{"compound": "polar Pca2₁ phase of HfO2 with 6.25 cat.% Ti", "system": "(001) film at +2% biaxial strain, one quasi-random Hf30Ti2O64 cell, uniform polarization reversal with the polar and spacer layers swapping roles", "method": "r²SCAN", "remark": "not checked against measurements", "energy difference between the reversed and initial states at fixed dopant positions [meV per formula unit]": 0.0, "spontaneous polarization Ps (half the switched charge along c) [μC cm⁻²]": 39.8}
{"compound": "Si(001)-2×1 surface without adsorbates", "system": "band of the rock of BH2 bonded to Si and Sn (one mode per cell) at the reacting site after the step BH3(g) → BH2* + H* (at the two atoms of one dimer (bare Si and bare Sn)), 2.4 nm² cell", "method": "rev-vdW-DF2", "remark": "the product may have lower forms", "harmonic normal-mode frequency [cm^-1]": 535}
{"compound": "Mg_5 on unpassivated Ge(100) p(2×2) (buckled-dimer reconstruction)", "system": "lowest form found, unreacted with the surface", "method": "GGA-PBEsol", "remark": "the same calculation in r2SCAN+rVV10 missed its lab check; an atom lies within the surface; a larger cell may hold a lower, longer shape; the flat form isn't level", "per-atom dissociation energy of the supported cluster into isolated adatoms [eV]": 0.17, "E/atom above the bulk metal [eV]": -0.23, "cohesive energy per atom of the adsorbed cluster, including its bonding to the surface, vs. free atoms (positive = bound) [eV]": 1.95, "dissociation energy into adsorbed 3-atom and 2-atom clusters [eV]": 0.60}
{"compound": "rutile GeO2", "space_group": "P42/mnm", "system": "N(O)–F(O) complex, charge +1, spin 1/2, about C2v symmetry, nucleus: O with 3 Ge at 1.88 to 1.91 Å, 3.18 Å from the atom with the most spin, mean of 2 alike", "method": "r²SCAN on HSE06 geometries", "quadrupolar coupling constant χ of oxygen-17 [MHz]": 7.75, "∫(ρ↑ − ρ↓) dV over the atom's Voronoi cell [electrons]": 0.003}
{"compound": "4H-SiC", "space_group": "P63mc", "system": "P on C's site next to a vacancy of C, on the hexagonal site of C and the quasi-cubic site of C, net spin 1 μB at charge +2 and 0 μB at charge +1, in a metastable form at charge +2", "method": "HISS", "remark": "such values missed their lab check", "PL FWHM (0 K, electron capture, initial charge +2) [eV]": 0.41, "full width at half maximum of the emission band at 0 K for hole capture at charge +1 [eV]": 0.43}
{"compound": "adsorbate-free Rh(111) surface", "system": "ordered monolayer of the thiol C6H6S (R-SH → RS* + ½ H2, R = phenyl), 4.02 molecules per nm², 2 per cell", "method": "optB88-vdW on rev-vdW-DF2 geometries", "remark": "not checked against measurements; noisy by about 0.05 eV", "work function Φ of the uncoated substrate [eV]": 5.46}
{"compound": "am-HfO2 with a surface OH concentration of 6.7 per nm²", "system": "C atom (bonded to 3 H and Si; one of 3 alike) of intact adsorbed SiMe3F, coverage 0.84 per nm²", "method": "r²SCAN+rVV10", "remark": "one small patch, and a learned potential made the glass", "bonded C–H distance [Å]": 1.09, "bonded C–Si distance [Å]": 1.85, "height z (z = 0 at the top heavy atom of the adsorbate-free surface) [Å]": 0.0}
{"compound": "α-cristobalite SiO2(101) surface with 4.9 single silanol groups/nm²", "system": "reaction Ge-O-H* + ZnEt2 → Ge-O-ZnEt* + C2H6 (next cycle's ligand exchange; following O-H* + GeCl4 → O-GeCl3* + HCl and then O-GeCl3* + H2O → O-GeCl2(OH)* + HCl and then O-GeCl2(OH)* + H2O → O-GeCl(OH)2* + HCl and then O-GeCl(OH)2* + H2O → O-Ge(OH)3* + HCl; the grafted Ge is bonded to one O of the surface), 1.63 nm² cell", "method": "transition-state theory on HSE06-D3(BJ)//r²SCAN+rVV10 with a ωB97M-V cluster correction", "remark": "r2SCAN+rVV10 missed its lab check on barriers", "base-10 logarithm of the forward reaction rate constant (s⁻¹) from the adsorbed complex at 300 °C": 5.3, "base-10 logarithm of the forward reaction rate constant (s⁻¹) from the adsorbed complex at 400 °C": 6.3}
{"compound": "bixbyite In2O3", "system": "Zn(In)–N(O) complex, charge -1, spin 1/2, on the In site with 6 O at a mean 2.19 Å, about C1 symmetry, nucleus: O with 3 In at 2.13 to 2.22 Å and 1 Zn at 2.20 Å, 2.92 Å from the atom with the most spin", "method": "HSE", "¹⁷O isotropic hyperfine coupling constant [MHz]": -7.65, "A_dip(¹⁷O) (A∥ = A_iso + 2A_dip) [MHz]": -4.19, "quadrupolar coupling constant χ of oxygen-17 [MHz]": 1.58, "EFG asymmetry (Vxx − Vyy)/Vzz": 0.59, "∫(ρ↑ − ρ↓) dV over the atom's Voronoi cell [electrons]": 0.021, "PAW-sphere s spin population of the atom [electrons]": 0.001}
{"compound": "YAl3N4", "space_group": "Cm", "system": "Ba(Y), an ordered alloy", "method": "G0W0 from r²SCAN + r²SCAN relaxation energies", "remark": "the host's gap may be too narrow; not converged with the cell's size; not checked against measurements", "(+1/0) charge transition level above the VBM [eV]": 0.91, "(0/-1) charge transition level above the VBM [eV]": 1.40}
{"compound": "gas-phase dissociative electron attachment e⁻ + GaCl2(OiPr) → GaCl2⁻ + OiPr", "method": "CCSD(T)//ωB97X-D3(BJ)", "remark": "not checked against measurements", "thermochemical onset at 0 K [eV]": 0.84}
{"compound": "amorphous Ga-Zn oxide (Ga:Zn = 1:1)", "system": "O atom (bonded to 1 Ga and 2 Zn; to 2 Ga and 1 Zn without the defect; 3.28 Å from the defect) at an O vacancy holding two H (charge 0; as two H on metals; the missing O was bonded to 2 Ga and 1 Zn; nearest metals Ga at 1.8 Å, Zn at 2.0 Å, Zn at 3.0 Å, Zn at 3.1 Å and Ga at 3.2 Å)", "method": "r²SCAN", "remark": "not checked against measurements; a learned potential made the glass; includes a lasting rearrangement of the glass; with the core hole its sign may differ", "initial-state O 1s core-level binding energy shift relative to the O average in the defect-free film [eV]": -0.24, "initial-state O 1s core-level shift (CLS) from the same atom's binding energy in the pristine structure [eV]": -0.78}
{"compound": "fluorinated α-Al2O3(0001) (5.1 nm⁻² terminal F, 5.1 nm⁻² bridging F) with adsorbed HBr", "system": "coverage 0.73 per nm², intact", "method": "r²SCAN+rVV10", "shortest Br-Al bond length between adsorbate and surface [Å]": 2.65, "Br-H(ads)···F hydrogen bond length (shortest, H···F) [Å]": 1.62, "largest Δd(Br-H) on adsorption [Å]": 0.038}
{"compound": "the reaction CH3OH* → CH2OH* + H* on Mo(321) precovered with 1.8 acac per nm²", "system": "1.67 nm² cell, acac: acetylacetonate", "method": "harmonic transition-state theory on r²SCAN+rVV10//rev-vdW-DF2", "remark": "the same calculation in rev-vdW-DF2 missed its lab check on clean surfaces' barriers; the layer has a lower arrangement that the search missed; any barrier to entering the layer is left out", "log10 of the reactive sticking coefficient at 300 °C, neglecting site blocking by the layer": 0.0}
{"compound": "gas-phase ion-pair formation e⁻ + TiPh(OMe)3 → TiPh(OMe)2⁺ (rearranged) + OCH3⁻ + e⁻", "method": "PBE0-D3(BJ)//ωB97X-D3(BJ)", "remark": "not checked against measurements", "thermochemical onset at 0 K [eV]": 9.05}
{"compound": "beta-Si3N4", "space_group": "P63/m", "system": "Pd on Si's site, charge -3, spin 1/2, about C1 symmetry, nucleus: Pd with 4 N at 2.01 to 2.26 Å and 1 Si at 2.41 Å, part of the defect and with the most spin", "method": "r²SCAN on HSE06 geometries", "∫(ρ↑ − ρ↓) dV over the atom's Voronoi cell [electrons]": 0.621}
{"compound": "rocksalt MgO", "system": "C(O), net spin 1 μB at charge +3 and 2 μB at charge +2, in a metastable form at charge +3", "method": "HSE", "remark": "it has rearranged away from the named sites; one charge is never the lowest (negative U); one vibration describes it poorly; such barriers missed their lab check, and real ones can be far lower", "Eb (Marcus), electron capture, q = +3 [eV]": 1.13, "classical barrier to hole trapping by the defect in charge state +2, from configuration-coordinate curves [eV]": 0.06, "non-radiative hole-capture barrier by Marcus theory, starting from charge state +2 [eV]": 0.08}
{"compound": "a-InGaZnO (In:Ga:Zn = 2:3:1)", "system": "In atom (bonded to 4 O and 1 H; to 5 O without the defect; 2.13 Å from the defect) at an O vacancy holding one H (charge +1; as H on metal; the missing O was bonded to 3 In; nearest metals In at 2.0 Å, In at 2.1 Å, In at 2.4 Å, Ga at 3.1 Å and Zn at 3.3 Å)", "method": "HSE06 on r²SCAN geometries", "remark": "such values missed their lab check, which had only other elements; a learned potential made the glass", "QCC C_Q for In-115 [MHz]": 113}
{"compound": "freestanding ZrO2 membrane with (101) faces and 6 cation layers, derived from the tetragonal P42/nmc polymorph", "system": "indexed on a 3.6 × 3.6 × 5.2 Å cell, bare, doped with 1 Ce for Zr per 45 Å² cell, dopants in the outermost cation layer", "method": "r²SCAN on r²SCAN+rVV10 geometries", "remark": "the same calculation in r2SCAN+rVV10 missed its lab check", "segregation energy per Ce atom from the film center, negative if favored [eV per Ce]": -1.005}
{"compound": "amorphous Ga2O3", "system": "O atom (bonded to 3 Ga; 2.73 Å from the defect) at an O vacancy (charge +2; the missing O was bonded to 3 Ga; nearest metals Ga at 2.2 Å, Ga at 2.5 Å, Ga at 2.5 Å, Ga at 3.0 Å and Ga at 3.6 Å)", "method": "r²SCAN", "remark": "not checked against measurements; a learned potential made the glass; without the cell's charged background, about 0.2 eV higher per unit of positive charge; with the core hole its sign may differ", "initial-state O 1s core-level binding energy shift relative to the O average in the defect-free film [eV]": 0.45, "initial-state O 1s core-level shift (CLS) from the same atom's binding energy in the pristine structure [eV]": -0.02}
{"compound": "Ru(C6H6)(chd)* → Ru(cyclo[CCHCHCHCHCH])(chd)* + H* on Ru(0001) with 7.5 CO/nm² preadsorbed", "system": "1.59 nm² cell, chd: 1,3-cyclohexadiene", "method": "rev-vdW-DF2", "remark": "this method puts whole depositions too far uphill; an adsorbate's ring lies on the surface, and has nearly left its metal", "reaction energy for separately adsorbed reactants and products [eV]": -1.54}
{"compound": "a-InGaZnO (In:Ga:Zn = 1:4:1)", "system": "O atom (bonded to 1 In, 1 Ga and 1 Zn; 3.18 Å from the defect) at an O vacancy (charge 0; the missing O was bonded to 1 In, 1 Ga and 1 Zn; nearest metals Ga at 1.5 Å, In at 1.6 Å, Zn at 2.2 Å, Ga at 3.3 Å and Ga at 3.6 Å)", "method": "HSE06 on r²SCAN geometries", "remark": "such values missed their lab check; a learned potential made the glass", "¹⁷O C_Q [MHz]": 6.25}
{"compound": "silicon at the Σ7 (321)[-111] symmetric tilt grain boundary in body-centered cubic tungsten", "system": "one solute atom per 0.94 nm²", "method": "r²SCAN", "remark": "this method missed its lab check", "lowest segregation energy, referenced to a substitutional site in bulk W (negative values favour segregation) [eV]": -1.31}
{"compound": "nitrogen vacancy near the Si3N4/Si(001) interface", "system": "2.1 Å into the amorphous Si3N4 from interface 1", "method": "HSE", "remark": "one site in one model; shallow levels aren't counted; the defect moves or rebonds away from this site", "equilibrium charge state for any Fermi level position in the Si gap [e]": 1}
{"compound": "HfZrO4", "space_group": "Pc", "system": "Ti(Hf)–Ga(Hf) complex, an ordered alloy, in its lowest form at each charge", "method": "DD-r²SCAN", "remark": "the pair may not be bound; the supercell may bias an open shell's anisotropy; not checked against measurements", "lowest principal value of the defect elastic dipole, q = -2, Fermi energy at the valence-band maximum (expansion positive) [eV]": -3.5, "P2 (principal elastic dipole components ordered P1 ≤ P2 ≤ P3, positive = expansive), q = -2, EF = E_VBM [eV]": -0.1, "maximum eigenvalue of the elastic dipole tensor Pij for q = -2 and EF = E_VBM (positive = expansive) [eV]": 4.4}
{"compound": "InGaZnO4 glass", "system": "one Ar atom, at one cell's bottleneck, centred 1.95 Å from the nearest atom of the undisturbed glass, closest contact Ar to O 2.51 Å, at the transition state", "method": "r²SCAN+rVV10", "remark": "a learned potential made the glass; bonds of the glass change; the gas only turns or shifts at the saddle; the barrier is only a lower bound for its path; a lower path may be missing; the top is approximate, as no saddle converged", "maximum guest harmonic frequency in the frozen-host approximation [cm^-1]": 300, "2nd largest harmonic wavenumber of the guest species with the host immobilized [cm^-1]": 280}
{"compound": "pristine (110) surface of rutile SnO2", "system": "ordered monolayer of the carboxylic acid C19H38O2 (R-COOH → RCOO* + H*, R = octadecyl, H* on a surface anion), 4.66 molecules per nm², 2 per cell", "method": "rev-vdW-DF2", "remark": "this kind of calculation missed its lab check; sensitive to the slab's thickness; such tilts were far too large; not every molecule is bonded to the surface; protons moved, so the layer isn't quite the equation's product", "mean chain tilt from the substrate normal [deg]": 38.5}
{"compound": "Si substituting for Al at the coincidence interface of Al3Sc(111) with Si-terminated 3C-SiC(111)", "system": "substituting on the most compressed Al site, one solute atom per 1.16 nm², matched at 4:13 surface cells, rotated by 13.9°, SiC strained by 4.1% and 4.1%", "method": "r²SCAN", "remark": "not checked against measurements; an idealized interface, with no sites tried inside the SiC", "E_seg vs. substitutional solute in bulk Al3Sc (E_seg < 0: segregation favored) [eV]": -0.32}
{"compound": "interstitial Ge atom in a-SiO2 with an OH:Si ratio of 1:6", "system": "charge +2, Fermi level at mid-gap, mean over cells' lowest sites", "method": "PBEsol on r²SCAN geometries", "remark": "not checked against measurements; the glass is a bond-switching model", "insertion energy relative to bulk Ge [eV]": 2.75, "solution energy referenced to the isolated Ge atom [eV]": -1.40}
{"compound": "cyclo[CH2CH2CH2CH2CH2CH2CH2CH2] surface species on iridium (100)", "method": "rev-vdW-DF2", "remark": "this method missed its lab check on binding energies", "harmonic Gibbs free energy of adsorption at 10 Pa and 200 °C [eV]": 0.31, "harmonic Gibbs free energy of adsorption at 10 Pa and 300 °C [eV]": 0.56, "harmonic Gibbs free energy of adsorption at 10 Pa and 400 °C [eV]": 0.81}
{"compound": "gas-phase dissociative electron attachment e⁻ + Zr(OMe)4(PH3) → Zr(OMe)4⁻ + PH3", "method": "B2GP-PLYP-D3(BJ)//ωB97X-D3(BJ)", "remark": "not checked against measurements", "thermochemical onset at 0 K [eV]": 0.78}
{"compound": "amorphous indium-zinc oxide (1:1 In:Zn)", "system": "O atom (bonded to 2 In and 2 Zn at 1.95 to 2.21 Å), defect-free, quenched sample 7", "method": "HSE06 on r²SCAN geometries", "remark": "such values missed their lab check; a learned potential made the glass", "¹⁷O C_Q [MHz]": 3.24}